Within HSE06 (relaxed in HSE06), O interstitial in an amorphous Ga-Zn mixed oxide (Ga:Zn = 1:5 by moles of metal) (at the position where it settles into a peroxide moiety at charge 0, one O threefold coordinated by Zn at 2.01, 2.05 and 2.08 Å, the other twofold at 2.00 and 2.14 Å) (remark: a learned potential made the glass; not checked against measurements, and a related check on crystals missed; the RPA puts such levels lower in energy; one site in one model; includes a lasting rearrangement of the glass) is found to have a charge-state transition level (0/-2) under the CBM of 1.13 eV.
Within scalar-relativistic ωB97M-V, a single gas-phase pair of neutral Cu and W atoms (ΔE = E_pair − ΣE_atom, lowest electronic state identified) (remark: not checked against measurements; lacks spin-orbit coupling, which matters here) is found to have a pair interaction energy at an interatomic distance of 1.6 Å of 7.783 eV, a pair interaction energy at an interatomic distance of 1.8 Å of 2.045 eV, a pair interaction energy at an interatomic distance of 2 Å of -0.486 eV and a pair interaction energy at an interatomic distance of 2.2 Å of -1.525 eV.
Within transition-state theory on ωB97M-V//r2SCAN+rVV10, 3-hexyne adsorbed on beta-Si₃N₄ (0001) with 6.0 OH and 6.0 NH groups per nm² (1.50 nm² of surface per supercell) (remark: not checked against measurements; the slab has a lower form) is found to have an Arrhenius activation energy E_a,des for desorption of the intact molecule, T = 250 °C of 0.58 eV, a lg(k_des/s⁻¹), molecular desorption, T = 150 °C of 10.0, a lg(k_des/s⁻¹), molecular desorption, T = 250 °C of 11.3, a lg(k_des/s⁻¹), molecular desorption, T = 350 °C of 12.2 and a lg(k_des/s⁻¹), molecular desorption, T = 450 °C of 12.8.
Within PBEsol on r2SCAN geometries, indium on a silicon site at a coherent twin boundary (CTB) on (111) in SiC (carborundum) (F4̄3m, no. 216) (rotational twin, charge state -1) (remark: not checked against measurements) is found to have a dopant segregation energy at the site closest to the fault plane, taken from the side of the polar fault with the lower dopant energy, negative values meaning segregation is favored of -0.024 eV.
A vacancy of N in h-BN (P63/mmc) (at the measured lattice, charge 0, spin 1/2, about Cs symmetry, nucleus: N with 3 B at 1.44 to 1.48 Å, 2.81 Å from the atom with the most spin, mean of 2 alike) was studied in HSE06 hybrid DFT, where its spin-up minus spin-down p occupation in the atom's PAW sphere equals -0.002 electrons.
Within r2SCAN+rVV10, the reaction [C4H9S]* + Ru(tmm)(CO)3 → [C4H9S]Ru(tmm)(CO)2* + CO (Ru(tmm)(CO)3 = tricarbonyl(trimethylenemethane)ruthenium) at a full inhibitor layer of diethyl sulfide (bound by Et2S → C4H9S* + ½ H2; 2.7 per nm²) on clean Cu(111) (1.48 nm² of surface per supercell) (remark: not checked against measurements; the separated products may be too high) is found to have an energy of the separated products relative to the separated reactants of 0.75 eV.
Mo(CO)6 adsorbed on a full inhibitor layer of bis(dimethylamino)dimethylsilane (bound by SiMe2(NMe2)2 → SiC6H17N2* + ½ H2; 2.0 per nm²) on clean Mo(110) (lateral cell area 1.54 nm², under 10 Pa of gas) was studied in transition-state theory on r2SCAN+rVV10 (remark: not checked against measurements; with estimated vibrations), where its log10 θ_mol,eq (fractional, non-reactive) at 250 °C equals -8.4.
Within r2SCAN+rVV10, tetragonal (P42/nmc) HfO2 with Sc on 6.25% of the cation sites and compensating vacancies on 1.56% of the O sites (stress-free, one quasi-random Hf30Sc2O63 cell) is found to have a unit-cell volume per cation site of 32.80 Å^3.
Within rev-vdW-DF2, an ordered monolayer of the phosphonic acid C6H7O3P (R-PO(OH)2 → RPO3H* + ½ H2, R = phenyl) on clean Ru(0001) (remark: this kind of calculation missed its lab check) is found to have a most stable coverage by energy per molecule (among 3.17, 3.97 and 4.54) of 3.97 molecules/nm².
As at the Ti position (As_Ti) in cubic perovskite strontium titanium oxide was studied in r2SCAN with HSE06 band edges (remark: a further charge may be stable; this method missed its lab check), where its only stable charge state equals 1 e.
the reaction NH3* → NH2* + H* on Si-terminated TiSi(210) (axes b < c < a) was studied in harmonic transition-state theory on r2SCAN+rVV10//rev-vdW-DF2 (remark: the same calculation in rev-vdW-DF2 missed its lab check on barriers), where its log10 of the forward rate constant in s⁻¹ at 200 °C equals 0.0, its log10 of the forward rate constant in s⁻¹ at 300 °C equals 2.2, its log10 of the forward rate constant in s⁻¹ at 400 °C equals 3.7, its common logarithm of the rate constant of the back reaction in s⁻¹ per site, at 300 °C and unit coverages equals 4.7 and its log10 of the probability of reaction per surface impingement from the gas at 300 °C equals -2.5.
the Al_Hf substitution in the W(110)/amorphous HfO₂/W(110) sandwich containing 6.2 extra O per nm² (7-fold O-coordinated site in a-HfO₂, 3.1 Å from the electrode's outermost plane at interface 1, 8.8×10¹³ cm⁻²) was studied in HSE06 hybrid DFT (remark: one site in one model), where its number of electrons transferred from the defect to the electrode (Bader) equals -0.38 and its Bader charge of the Al atom equals 2.58 e.
NbCl₅ on the hydroxylated (001) facet of anatase-phase TiO₂ carrying 4.7 terminal OH groups per nm² (molecularly adsorbed at 0.78 per nm²) was studied in HSE06-D3//r2SCAN+rVV10 (remark: not checked against measurements; the real surface's reconstruction is left out), where its energy of adsorption, negative when adsorption is favorable equals -1.60 eV.
the CClBr + H⁻ channel of DEA to gaseous CHClBr was studied in r2SCAN-D4//ωB97X-D3(BJ) (remark: not checked against measurements), where its thermodynamic energy threshold E_thr at 0 K equals 3.11 eV.
the gas-phase ion-pair formation e⁻ + InMe(OMe)2 → InMe(OMe)⁺ + OCH3⁻ + e⁻ was studied in CCSD(T)//ωB97X-D3(BJ) (remark: not checked against measurements), where its thermodynamic energy threshold E_thr at 0 K equals 8.24 eV.
Within LAK ΔSCF on r2SCAN geometries, an In atom (with a share of the trapped electrons; neighbours O at 2.15, 2.16, 2.30, 2.37 and 2.48 Å; nearest metal In at 2.82 Å; 2.36 Å from the defect) at interstitial H (charge -1; as a hydroxyl; nearest metals In at 2.4 Å, Zn at 2.5 Å, In at 2.5 Å, In at 2.8 Å and In at 2.9 Å) in amorphous 4:1:1 indium-gallium-zinc oxide (remark: not checked against measurements; a learned potential made the glass; metals trap two of the electrons, and in HSE06 such forms are almost never as stable as charge +1; includes a lasting rearrangement of the glass; without the cell's charged background, about 0.2 eV higher per unit of positive charge) is found to have an In 3d BE shift vs. mean In BE of the defect-free film of -0.23 eV.